{"formula": "gas-phase dissociative ionization e⁻ + MnCp(CO)2(OH2) → Mn(CO)2(OH2) + Cp⁺ + 2 e⁻", "xc": "r2SCAN-D4//ωB97X-D3(BJ)", "remark": "not checked against measurements; the double hybrid and the other functionals disagree", "thermodynamic threshold energy at 0 K [eV]": 12.25}
{"formula": "gas-phase dissociative electron attachment e⁻ + Mg(OH)(hfac) → Mg(OH)⁻ + hfac", "case": "hfac: hexafluoroacetylacetonato", "xc": "PBE0-D3(BJ)//ωB97X-D3(BJ)", "remark": "not checked against measurements", "thermodynamic threshold energy at 0 K [eV]": 4.13}
{"formula": "the gas-phase dissociative ionization e⁻ + AsCl2(NiPr2) → AsCl2 + NiPr2⁺ (rearranged) + 2 e⁻", "xc": "PBE0-D3(BJ)//ωB97X-D3(BJ)", "remark": "not checked against measurements", "thermodynamic threshold energy at 0 K [eV]": 7.09}
{"formula": "gas-phase dissociative electron attachment e⁻ + Mg(tBu)2 → Mg(tBu)⁻ + tBu", "xc": "r2SCAN-D4//ωB97X-D3(BJ)", "remark": "not checked against measurements", "thermodynamic threshold energy at 0 K [eV]": 0.68}
{"formula": "gas-phase dissociative ionization e⁻ + La(SiMe3)Cl2 → LaCl2 + SiMe3⁺ + 2 e⁻", "xc": "PBE0-D3(BJ)//ωB97X-D3(BJ)", "remark": "not checked against measurements", "thermodynamic threshold energy at 0 K [eV]": 8.49}
{"formula": "gas-phase dissociative electron attachment e⁻ + Te(NEtMe)2 → Te(NEtMe) + NEtMe⁻", "xc": "CCSD(T)//ωB97X-D3(BJ)", "remark": "not checked against measurements", "thermodynamic threshold energy at 0 K [eV]": 1.20}
{"formula": "gas-phase dissociative ionization e⁻ + Nb(NMe2)3 → Nb(NMe2)2 + NMe2⁺ (rearranged) + 2 e⁻", "xc": "ωB97M-V//ωB97X-D3(BJ)", "remark": "not checked against measurements", "thermodynamic threshold energy at 0 K [eV]": 9.14}
{"formula": "gas-phase dissociative electron attachment e⁻ + Ni(OH)(dmamp) → Ni(dmamp)⁻ + OH", "case": "dmamp: 1-dimethylamino-2-methyl-2-propoxo", "xc": "r2SCAN-D4//ωB97X-D3(BJ)", "remark": "not checked against measurements; a ground state's spin is unsure", "thermodynamic threshold energy at 0 K [eV]": 3.85}
{"formula": "hmds⁻-forming DEA pathway of gaseous TiCl3(hmds), e⁻ + TiCl3(hmds) → TiCl3 + hmds⁻", "case": "hmds: bis(trimethylsilyl)amido", "xc": "r2SCAN-D4//ωB97X-D3(BJ)", "remark": "not checked against measurements", "thermodynamic threshold energy at 0 K [eV]": 1.33}
{"formula": "the gas-phase dissociative ionization e⁻ + NbF5(NMe3) → NbF5⁺ + NMe3 + 2 e⁻", "xc": "ωB97M-V//ωB97X-D3(BJ)", "remark": "not checked against measurements", "thermodynamic threshold energy at 0 K [eV]": 14.55}
{"formula": "the gas-phase dissociative ionization e⁻ + BH(NMe2)2 → BH(NMe2) + NMe2⁺ (rearranged) + 2 e⁻", "xc": "r2SCAN-D4//ωB97X-D3(BJ)", "remark": "not checked against measurements", "thermodynamic threshold energy at 0 K [eV]": 10.41}
{"formula": "e + Cr(C2H4)(CO)4 → C2H4 + Cr(CO)4+ + 2e (dissociative ionization, gas phase)", "xc": "PBE0-D3(BJ)//ωB97X-D3(BJ)", "remark": "not checked against measurements; a ground state's spin is unsure", "thermodynamic threshold energy at 0 K [eV]": 8.37}
{"formula": "the gas-phase dissociative electron attachment e⁻ + SbCl2(OSiMe3) → SbCl(OSiMe3)⁻ + Cl", "xc": "B2GP-PLYP-D3(BJ)//ωB97X-D3(BJ)", "remark": "not checked against measurements", "thermodynamic threshold energy at 0 K [eV]": 2.01}
{"formula": "the gas-phase dissociative ionization e⁻ + CoCp(NCMe) → CoCp⁺ + MeCN + 2 e⁻", "case": "NCMe: acetonitrile", "xc": "PBE0-D3(BJ)//ωB97X-D3(BJ)", "remark": "not checked against measurements; a ground state's spin is unsure", "thermodynamic threshold energy at 0 K [eV]": 8.21}
{"formula": "the gas-phase ion-pair formation e⁻ + GaCl2(NiPr2) → GaCl2⁻ + NiPr2⁺ (rearranged) + e⁻", "xc": "r2SCAN-D4//ωB97X-D3(BJ)", "remark": "not checked against measurements", "thermodynamic threshold energy at 0 K [eV]": 4.68}
{"formula": "the gas-phase dissociative ionization e⁻ + WCl5(py) → WCl4(py)⁺ + Cl + 2 e⁻", "case": "py: pyridine", "xc": "PBE0-D3(BJ)//ωB97X-D3(BJ)", "remark": "not checked against measurements", "thermodynamic threshold energy at 0 K [eV]": 10.01}
{"formula": "gas-phase formation of a rearranged OAc⁺ ion via e⁻ + Sc(OAc)3 → Sc(OAc)2 + OAc⁺ + 2e⁻", "xc": "r2SCAN-D4//ωB97X-D3(BJ)", "remark": "not checked against measurements", "thermodynamic threshold energy at 0 K [eV]": 13.48}
{"formula": "the gas-phase dissociative ionization e⁻ + PtCl2(cod) → PtCl(cod)⁺ + Cl + 2 e⁻", "case": "cod: 1,5-cyclooctadiene", "xc": "PBE0-D3(BJ)//ωB97X-D3(BJ)", "remark": "not checked against measurements", "thermodynamic threshold energy at 0 K [eV]": 10.31}
{"formula": "gas-phase DEA channel MnCl(CO)3 + e⁻ → MnCl(CO)2⁻ + CO", "xc": "CCSD(T)//ωB97X-D3(BJ)", "remark": "not checked against measurements; some of this molecule's thresholds have a large triples correction; a ground state's spin is unsure", "thermodynamic threshold energy at 0 K [eV]": -0.47}
{"formula": "gas-phase ion-pair formation e⁻ + Rh(NMe2) → Rh⁻ + NMe2⁺ (rearranged) + e⁻", "xc": "CCSD(T)//ωB97X-D3(BJ)", "remark": "not checked against measurements; an atom's spin-orbit lowering may be too small", "thermodynamic threshold energy at 0 K [eV]": 6.86}
{"formula": "the gas-phase ion-pair formation e⁻ + SeCl(NHtBu) → Se(NHtBu)⁺ + Cl⁻ + e⁻", "xc": "r2SCAN-D4//ωB97X-D3(BJ)", "remark": "not checked against measurements", "thermodynamic threshold energy at 0 K [eV]": 6.76}
{"formula": "the gas-phase dissociative ionization e⁻ + TaCl4(Me-amd) → TaCl4 + Me-amd⁺ (rearranged) + 2 e⁻", "case": "Me-amd: N,N'-dimethylacetamidinato", "xc": "r2SCAN-D4//ωB97X-D3(BJ)", "remark": "not checked against measurements", "thermodynamic threshold energy at 0 K [eV]": 12.20}
{"formula": "gas-phase dissociative electron attachment e⁻ + Co(CO)2(NO)(NCMe) → Co(CO)2(NCMe) + NO⁻", "case": "NCMe: acetonitrile", "xc": "B2GP-PLYP-D3(BJ)//ωB97X-D3(BJ)", "remark": "not checked against measurements; spin-contaminated", "thermodynamic threshold energy at 0 K [eV]": 1.41}
{"formula": "gas-phase dissociative ionization e⁻ + ScH(NEtMe)2 → ScH(NEtMe)⁺ + NEtMe + 2 e⁻", "xc": "PBE0-D3(BJ)//ωB97X-D3(BJ)", "remark": "not checked against measurements", "thermodynamic threshold energy at 0 K [eV]": 9.22}